First-principles data

monoclinic aluminum orthoniobate in C2/m, Nb_i defect, in the growth environment that most promotes this defect | r²SCAN with HSE06 band edges | charge-state +5 formation energy (E_F at the VB maximum): -12.51 eV | charge-state +4 formation energy (E_F at the VB maximum): -10.42 eV | charge-state +3 formation energy (E_F at the VB maximum): -7.91 eV | charge-state +2 formation energy (E_F at the VB maximum): -4.34 eV | charge-state +1 formation energy (E_F at the VB maximum): -0.54 eV | charge-state 0 formation energy (E_F at the VB maximum): 3.76 eV
ScNi2Ga contact to InGaP2(110) | r²SCAN with HSE06 band edges (remark: this method failed its lab check) | Schottky barrier Φ_n: 0.65 eV | Schottky barrier Φ_p: 1.08 eV
Mg-Ni-Rh compound Mg6Ni5Rh in Cmmm | r2SCAN | universal anisotropy index (5G_V/G_R + K_V/K_R − 6): 1.4
Mg-Ir-Pd compound Mg2IrPd in P4/mmm | r2SCAN | zz component of the Ir electric-field-gradient tensor in its principal axis system: -9.50 ×10²¹ V/m² | iridium electric field gradient (EFG) asymmetry parameter: 0.00
Fe-Rh-Ga compound FeRh4Ga3 in P4/mmm | r²SCAN + spin-orbit coupling | iron orbital moment m_orb for S ∥ c: 0.066 μB | rhodium orbital moment m_orb for S ∥ c: 0.014 μB | orbital moment μ_L of Fe for spins parallel to the a axis: 0.046 μB | orbital moment μ_L of Rh for spins parallel to the a axis: 0.015 μB
amorphous Co67B11Fe11Zr11 | r2SCAN (remark: a learned potential made the glass; the density missed its lab check) | mean coordination by solid-angle shells: 12.280 | mean bond length by solid-angle shells: 2.552 Å
Ca3Au2Si4 in C2/m, 197Au Mössbauer spectrum | r2SCAN | Au quadrupole splitting: 4.04 mm/s | zz component of the Au electric-field-gradient tensor in its principal axis system: 37.6 ×10²¹ V/m² | gold electric field gradient (EFG) asymmetry parameter: 0.30
alpha-quartz silicon(IV) oxide in P3_221, N_O–V_O complex | r2SCAN (remark: N_O–v_O(0) is lower with its parts further apart) | metastable (0/-1) defect level above the top of the valence band: 2.88 eV
Sc-Pt-Zn-Ga compound ScPt2ZnGa2 in P-3m1 | r2SCAN | zz component of the Pt electric-field-gradient tensor in its principal axis system: 22.3 ×10²¹ V/m² | platinum electric field gradient (EFG) asymmetry parameter: 0.00
nickel vanadium selenide NiV2Se5 in Cmcm | r2SCAN | Curie–Weiss temperature: 49 K
copper vanadium sulfide Cu3V4S8 in Cm | r²SCAN + spin-orbit coupling | magnetocrystalline anisotropy K: 0.0081 MJ/m³ | MAE: 0.0032 meV per magnetic atom
Sr2MnN2 in C2/m | r2SCAN | Néel temperature: 73 K | width of the magnon spectrum: 77 meV | fastest spin-wave speed: 37 km s⁻¹ | magnon velocity (minimum): 22 km s⁻¹
tetragonal chalcocite (dicopper sulfide) | HSE06 + spin-orbit coupling | undoped Seebeck coefficient at 900 K in the density-of-states scattering model: -920 μV K⁻¹
SiAs4Te7 in P-3m1, holes | r²SCAN + spin-orbit coupling (remark: The undoped crystal's own electrons and holes change the coefficient by 10 μV/K or more up to 10¹⁹ per cm³ at 300 K, up to 10²⁰ at 600 K and up to 10²⁰ at 900 K, and the second set's often at heavier doping and lower temperature too. Those values, of which some even have their sign reversed, hang on the gap, and on giving electrons and holes the same relaxation time. r2SCAN usually makes a gap too narrow. HSE06 gives these bands a gap of 0.17 eV) | largest ratio of power factor to scattering time at 300 K: 25 ×10¹⁰ W/(m K² s) | largest ratio of power factor to scattering time at 600 K: 26 ×10¹⁰ W/(m K² s)
mercury gallium protactinium chloride HgGaPaCl6 in P-31c | r²SCAN+rVV10 | zz component of the Hg electric-field-gradient tensor in its principal axis system: 1.14 ×10²¹ V/m² | mercury electric field gradient (EFG) asymmetry parameter: 0.00 | magnitude of the Hg quadrupole coupling constant: 10.7 MHz | highest-frequency Hg NQR line: 5.35 MHz
cesium lithium vanadium sulfide Cs2LiVS4 in Fddd | r²SCAN + spin-orbit coupling | a-axis Seebeck coefficient α_a (undoped, T = 900 K): -196 μV K⁻¹
ZrO2(110) (Fm-3m)/AlPO4(10-10) (P3_121) interface | r²SCAN+rVV10 | work of separation: 1.30 J m-2 | interface dipole potential step ΔV: -1.87 eV
Sc-Ni-Au compound Sc8Ni2Au in C2/m | r2SCAN | zz component of the Au electric-field-gradient tensor in its principal axis system: -22.6 ×10²¹ V/m² | gold electric field gradient (EFG) asymmetry parameter: 0.59
NaMnF3 (sodium trifluoromanganate) in R3c | r²SCAN + spin-orbit coupling | manganese orbital moment m_orb for S ∥ c: 0.002 μB | orbital moment μ_L of Mn for spins parallel to the a axis: 0.002 μB
KCu2(SO4)2(OH)2 in C2/m | r2SCAN | heat of formation: -1.29 eV/atom
Sr2V3O8(OH) in P2_1/m | r²SCAN + spin-orbit coupling | magnetocrystalline anisotropy K: 0.041 MJ/m³ | MAE: 0.048 meV per magnetic atom
NiIrGaAl in P4mm | r2SCAN | zz component of the Ir electric-field-gradient tensor in its principal axis system: 2.16 ×10²¹ V/m² | iridium electric field gradient (EFG) asymmetry parameter: 0.00
Zr-Mn-Al compound Zr2Mn3Al in P6_3/mmc | r2SCAN | formation energy relative to the convex hull: 17 meV atom⁻¹
Na2SrHgSb2 in Pmc21 | r²SCAN+rVV10 | magnitude of the Hg quadrupole coupling constant: 120 MHz | highest-frequency Hg NQR line: 68.9 MHz